First-principles data

Task: estimate the optB88-vdW//rev-vdW-DF2 result for the reaction CHOH* → CH* + OH* on N/Ti-terminated TiN(100) (remark: not checked against measurements).
Answer: reaction energy (each species adsorbed separately) -0.70 eV

Q: What does rev-vdW-DF2 give for CH$_{3}$NH(ads) → CH$_{3}$(ads) + NH(ads) on Ir(111) (remark: not checked against measurements)?
A: The reaction energy (each species adsorbed separately) is -0.28 eV.

Q: What does optB88-vdW//rev-vdW-DF2 give for the elementary step CH$_{3}$C* → CH$_{3}$* + C* on the Si termination of C49-TiSi$_{2}$(021) in the a < c < b cell setting (remark: not checked against measurements)?
A: The reaction energy (each species adsorbed separately) is -0.43 eV.

Q: What does r²SCAN+rVV10 give for the reaction CHO2* + H2O → HCOOH + OH* at a full inhibitor layer of HCOOH (bound by HCOOH → CHO2* + ½ H2; 7.6 per nm²) on bare Ru(0001) (1.57 nm² cell) (remark: this method missed its lab check on layers' densities and losses; other bonds change too)?
A: The reaction energy (from the separated reactants to the adsorbed products) is -0.41 eV, the reaction energy (from the separated reactants to the separated products) is 0.88 eV and the desorption energy of the gaseous product is 1.29 eV.

Task: estimate the r²SCAN+rVV10 result for the reaction N-H* + Ru(tmm)(CO)3 → N-Ru(CO)3(tmm·H)* (Ru(tmm)(CO)3 = tricarbonyl(trimethylenemethane)ruthenium) at a full inhibitor layer of HCOOH (bound by HCOOH + NH2* → CHO2* + NH3; 4.3 per nm²) on a-Si$_{3}$N$_{4}$ slab terminated by NH$_{2}$ (4.3 nm⁻²) and NH (4.3 nm⁻²) (simulation cell cross-section 1.16 nm²) (remark: not checked against measurements; its edge-sharing tetrahedra may be unusually reactive; one patch of a glass that a learned potential made; the slab has a lower form).
Answer: reaction energy (from the separated reactants to the adsorbed products) -0.12 eV

Task: estimate the rev-vdW-DF2 result for the reaction CHOH* → CH* + OH* on Al/Co-terminated CoAl(110) (remark: not checked against measurements).
Answer: reaction energy (each species adsorbed separately) -1.22 eV

Task: estimate the rev-vdW-DF2 result for the bond-breaking step that turns adsorbed CH$_{3}$N(CH)CH$_{2}$CH$_{2}$N(CH$_{3}$)CH$_{3}$ into adsorbed CH$_{3}$N(C)CH$_{2}$CH$_{2}$N(CH$_{3}$)CH$_{3}$ plus hydrogen adatom on Al/Ni-terminated NiAl(110) (remark: not checked against measurements).
Answer: reaction energy (each species adsorbed separately) -0.06 eV

Task: estimate the RPBE//rev-vdW-DF2 result for the surface step SiClOC(CH$_{3}$)(CHC(CH$_{3}$)(O))* → SiOC(CH$_{3}$)(CHC(CH$_{3}$)(O))* + Cl* on the Ni/Si-terminated NiSi(111) surface (remark: not checked against measurements; the surface itself rearranges).
Answer: reaction energy (each species adsorbed separately) -0.69 eV

Q: What does optB88-vdW//r²SCAN+rVV10 give for the reaction EtI → I* + C2H5* (EtI = iodoethane) on bare Mo(110) (1.12 nm² cell) (remark: not checked against measurements)?
A: The reaction energy (from the separated reactants to the adsorbed products) is -3.26 eV.

Task: estimate the r²SCAN+rVV10 result for the etch step (*Si)GeCl3 + Cl(g) → *Si• + GeCl4(g) (Cl• breaking the last Ge-Si back bond, from the Ge side; once the site has reacted with 2 Cl2; Ge in place of the reacting Si atom) on Cl-terminated Si(100)-(2×1), one Cl per dimer atom (1.18 nm^2 surface supercell) (remark: not checked against measurements; includes the strain of a crowded layer; its electronic state is in doubt; without the halogen atom's spin-orbit coupling).
Answer: reaction energy (from the separated reactants to the adsorbed products, before desorption) -4.05 eV

Task: estimate the rev-vdW-DF2 result for the reaction cyclo[CCHCHCHCH]* → cyclo[CCCHCHCH]* + H* on Si-terminated ZrSi2(021) (axes c < a < b) (remark: not checked against measurements).
Answer: reaction energy (each species adsorbed separately) -0.29 eV

Q: What does optB88-vdW//r²SCAN+rVV10 give for the reaction Ru(tmm)(CO)3 → Ru(tmm)(CO)2* + CO (Ru(tmm)(CO)3 = tricarbonyl(trimethylenemethane)ruthenium) at a full inhibitor layer of acetylacetone (enol) (bound by Hacac + OH* → C5H7O2* + H2O; 3.6 per nm²), less one molecule per cell, on a-Al$_{2}$O$_{3}$ with a surface OH coverage of 7.2 per nm² (simulation cell cross-section 1.11 nm²) (remark: not checked against measurements; one patch of a glass that a learned potential made; the slab has a lower form)?
A: The reaction energy (from the separated reactants to the adsorbed products) is 1.28 eV and the reaction energy (from the separated reactants to the separated products) is 1.41 eV.

Task: estimate the rev-vdW-DF2 on r²SCAN+rVV10 geometries result for the reaction Si-CH3 + H2S → Si-SH + CH4 of one molecule with one Si-CH3 bond in amorphous carbon-doped silicon oxide (SiCOH) with a methyl/Si molar ratio of two thirds (represented by Si$_{27}$C$_{18}$O$_{45}$H$_{54}$) (single typical site: bond length 1.84 Å, Si under attack with 3 O and 1 C neighbors, departing C with 3 H and 1 Si neighbors and angles to the bond of 111°, 111° and 111°) (remark: the same calculation in r2SCAN+rVV10 missed its lab check on reaction energies; the glass is a bond-switching model).
Answer: reaction energy (from the free gas and the empty glass, with the by-product removed to the gas, negative if favourable) -0.60 eV

Q: What does RPBE//r²SCAN+rVV10 give for the reaction Ru(EtCp)2 → C14H17Ru* + H* (by C-H scission; Ru(EtCp)2 = bis(ethylcyclopentadienyl)ruthenium) on bare Co(0001) (0.84 nm² cell) (remark: not checked against measurements)?
A: The reaction energy (from the separated reactants to the adsorbed products) is 1.65 eV.

Q: What does optB88-vdW//rev-vdW-DF2 give for the reaction Al(N(CH3)3)* → Al* + N(CH3)3* on Al-terminated γ-TiAl(110) (remark: this method puts whole depositions too far uphill)?
A: The reaction energy (each species adsorbed separately) is 0.23 eV.

Q: What does rev-vdW-DF2 give for the bond-breaking step that turns adsorbed CHNH into adsorbed CNH plus hydrogen adatom on Al/Rh-terminated RhAl(110) (remark: not checked against measurements)?
A: The reaction energy (each species adsorbed separately) is 0.09 eV.